DFT results

Within HSE06, a neutral Cu monovacancy (VCu) (site 5 of 6) in Mg3Cu8Zn [Cm] (36-site supercell, all Δμ = 0 relative to the elemental phases) (remark: doubtful: it includes the strain energy of another functional's geometry) is found to have a formation energy of 0.82 eV.

SnPtS2Te2(110) surface [Imm2] (10.8 Å slab) was studied in r²SCAN+SOC (remark: doubtful: it includes the strain energy of another functional's geometry), where its surface energy equals 0.45 J/m².

Zr2CoGa3(10-10) surface [P63/mmc] (4.5 Å slab) was studied in EV93, where its net magnetic moment equals 0.34 μB per atom.

Within GFN1-xTB (tight binding), a sheet of Nb2Mo3Se10 is found to have a density of states within about 0.4 eV of the Fermi level of 0.683 states/eV per atom.

Within PBEsol, Y3GaSe4S2 [P1] (remark: doubtful) is found to have a hole mass (harmonic mean over directions) of 0.528 m_e.

Within HISS, Mg5Y(101) surface [P4/mmm] (6.7 Å slab) is found to have a calculated band gap of 0.00 eV.

Within r²SCAN+SOC, a Hg-for-Zn substitution (HgZn) (site 4 of 4) in Cd2Zn4SSe5 [Cm] (1-in-12 replacement) is found to have a substitution energy of 1.24 eV.

ZrPtSe2Te2 [P-3m1] was studied in rVV10, where its density of states within about 0.4 eV of the Fermi level equals 0.375 states/eV per atom.

Measurements on undoped CuGaTe2 (chalcopyrite, I-42d) find a band gap of 1.23 eV. Ge substituting for Te in chalcopyrite CuGaTe2 [I-42d] (1 in 16) was studied in HSE06, where its calculated widest gap near the Fermi level equals 0.788 eV and its calculated gap between filled and empty levels equals 0.000 eV.

Within r2SCAN, V2Ru2Ga(110) surface [Cmcm] (8.9 Å slab) is found to have a density of states within about 0.2 eV of the Fermi level of 0.728 states/eV per atom.

Within HSE06, a neutral C-on-Ge antisite (CGe) (next to 2 C) in Ge2Si3C5 [Imm2] (50-site supercell, all Δμ = 0 relative to the elemental phases) (remark: doubtful: it includes the strain energy of another functional's geometry) is found to have a formation energy of 0.22 eV.

Na2TlPS4 [I-42m] was studied in PET-OMat-S (machine-learned potential) (remark: doubtful: the cell is unstable against strain in DFT), where its shear modulus (Hill average) equals 5.79 GPa, its Young's modulus (Hill average) equals 16.10 GPa, its elastic constant C11 equals 46.18 GPa, its elastic constant C12 equals 16.94 GPa, its elastic constant C13 equals 17.56 GPa and its elastic constant C33 equals 28.58 GPa.

Within HSE06, La2PtSi2(010) surface [C2/m] (8.6 Å slab) is found to have a calculated band gap of 0.00 eV.

TiNb2CN2 [I4/mmm] was studied in HSE06 (remark: doubtful: it includes the strain energy of another functional's geometry), where its formation energy equals -1.14 eV per atom.

Within PBEsol, an Au-for-Ir substitution (AuIr) (14-fold site) in MgTi2CrIr2Al2 [P-4m2] (1-in-8 replacement) (remark: doubtful) is found to have a net spin moment of the cell of 0.028 μB.

A neutral Ni vacancy in NiCu2Si [I-4m2] (32-atom cell, from the pure elements) was studied in PET-OMat-S (machine-learned potential), where its formation energy equals 1.08 eV.

Within HSE06, Ca2Rh6B(111) surface [Fm-3m] (14.0 Å slab) is found to have a work function of 3.82 eV.

Within vdW-DF3-opt2, an Ag-for-Ni substitution (AgNi) in ScNi2B [P3212] (1-in-18 replacement) is found to have a calculated gap between filled and empty levels of 0.000 eV.

Within MACE-MPA-0 (machine-learned potential), Mg5Sb(100) surface [Cmmm] (8.9 Å slab) is found to have a surface energy of 0.54 J/m².

A P-for-Sb substitution (PSb) in Zr5Sb3As [P63/mcm] (1-in-12 replacement) was studied in PET-OMat-S (machine-learned potential), where its substitution energy equals -0.38 eV.

An isolated sheet of GeTiTe3 was studied in PBEsol, where its density of states within about 0.4 eV of the Fermi level equals 0.641 states/eV per atom.

Within PBEsol, a Ge-for-Sn substitution (GeSn) in CsKZnSn [P21/m] (1-in-8 replacement) is found to have a substitution energy of 0.23 eV.

Within HSE06, a neutral Se monovacancy (VSe) in AgPbSeF [P4/nmm] (32-site supercell, all Δμ = 0 relative to the elemental phases) (remark: doubtful: it includes the strain energy of another functional's geometry) is found to have a formation energy of 2.03 eV.

Within HSE06, Au substituting for Al (12-fold site) in Fe5Al8 [I-43m] (1 in 16) is found to have a density of states within about 0.4 eV of the Fermi level of 0.265 states/eV per atom, a spin polarisation near the Fermi level of -9.48 % and a largest spin moment on one atom of 2.708 μB.